MgCu2SiSe4 (I-42m, no. 121) was studied in DFT-PBEsol, where its bulk elastic modulus equals 68 GPa.
TlYbS2 (P63/mmc, no. 194) was studied in DFT-PBEsol, where its bulk elastic modulus equals 54 GPa.
Within DFT-PBEsol, LaFe2Zn2C (P4/mmm) (on the lattice of LaRu2Zn2C) is found to have a bulk elastic modulus of 81 GPa.
WCuAl (Imma, no. 74) was studied in MACE-MPA-0 (machine-learned potential), where its bulk elastic modulus equals 216 GPa.